Computed values

* Tc2P3(100) surface (space group C2/m, monoclinic), 5.1 Å thick: vdW-DF2 (remark: doubtful: it includes the strain energy of another functional's geometry) γ_surf 0.66 J/m2
* FeN2 (iron pernitride) (space group Pnnm, orthorhombic), (010)-oriented surface, 9.1 Å thick: DFT (r2SCAN) γ_surf 1.06 J/m2
* Cd3MgS3Se(010) surface (space group Cm, monoclinic), 10.3 Å thick: PET-OMAD-S (machine-learned potential) γ_surf 0.44 J/m2
* LaCrAs2 (space group R-3m), (11-20) surface, 4.0 Å film: WC (remark: doubtful: it includes the strain energy of another functional's geometry) γ_surf 1.08 J/m2
* Al3IrNb2(10-10) surface (space group P6_3/mmc, hexagonal), 8.9 Å thick: hybrid DFT (HSE06) (remark: doubtful: it includes the strain energy of another functional's geometry) γ_surf 1.91 J/m2
* VMnKF6(11-20) surface (space group P312, trigonal), 8.2 Å thick: DFT (r2SCAN) (remark: doubtful) γ_surf 0.47 J/m2
* ZnNi2V(110) surface (space group P4/mmm, tetragonal), 7.2 Å thick: DFT (LDA) (remark: doubtful: it includes the strain energy of another functional's geometry) γ_surf 2.62 J/m2
* CuV3(010) surface (space group Cmmm, orthorhombic), 9.7 Å thick: DFT-PBEsol γ_surf 2.54 J/m2
* ZrPd5Ag2 (space group I4/mmm), (100) surface, 10.1 Å film: EAM (force field) γ_surf 1.48 J/m2
* PdNi2P (space group Cmcm), (001) surface, 6.5 Å film: SCAN+rVV10 (remark: doubtful: it includes the strain energy of another functional's geometry) γ_surf 2.29 J/m2
* LaAu6 (space group C2/c), (010) surface, 7.8 Å film: DFT (r2SCAN) γ_surf 0.94 J/m2
* TlPS3 (space group Immm), (110) surface, 5.1 Å film: DFT (r2SCAN) γ_surf 0.07 J/m2
* CaPd4Bi2 (space group P42/mnm), (100) surface, 4.0 Å film: DFT (r2SCAN) γ_surf 0.98 J/m2
* PtIrGe2(001) surface (space group P2_1/m, monoclinic), 6.2 Å thick: BEEF-vdW (remark: doubtful: it includes the strain energy of another functional's geometry) γ_surf 1.28 J/m2
* Al5PAsSb3(010) surface (space group Imm2, orthorhombic), 4.2 Å thick: SOGGA (remark: doubtful: it includes the strain energy of another functional's geometry) γ_surf 0.61 J/m2
* Y2SnN (space group R-3m), (11-20) surface, 7.0 Å film: MACE-MPA-0 (machine-learned potential) γ_surf 1.04 J/m2
* tetragonal chromium monoboride(100) surface (space group I4_1/amd, tetragonal), 5.8 Å thick: DFT (r2SCAN) (remark: doubtful: it includes the strain energy of another functional's geometry) γ_surf 3.82 J/m2
* IrBa2O3(010) surface (space group Immm, orthorhombic), 8.0 Å thick: hybrid DFT (HSE06) (remark: doubtful: it includes the strain energy of another functional's geometry) γ_surf 0.94 J/m2
* Ni2PtRh(110) surface (space group P4mm, tetragonal), 7.5 Å thick: DFT-PBEsol γ_surf 2.46 J/m2
* Pt2Ti2Mg(100) surface (space group P4/mbm, tetragonal), 7.5 Å thick: HSE12s (remark: doubtful: it includes the strain energy of another functional's geometry) γ_surf 2.28 J/m2
* Mg3Se2Te(010) surface (space group Cc, monoclinic), 6.5 Å thick: PET-OMat-S (machine-learned potential) γ_surf 0.39 J/m2
* MoNb7(100) surface (space group I4/mmm, tetragonal), 9.2 Å thick: hybrid DFT (HSE06) (remark: doubtful: it includes the strain energy of another functional's geometry) γ_surf 2.34 J/m2
* AgMo6(001) surface (space group Fmmm, orthorhombic), 15.8 Å thick: AM05 (remark: doubtful: it includes the strain energy of another functional's geometry) γ_surf 3.37 J/m2
* WNbTa2C4(11-20) surface (space group R3m, rhombohedral), 7.8 Å thick: r2SCAN+SOC (remark: doubtful: it includes the strain energy of another functional's geometry) γ_surf 3.09 J/m2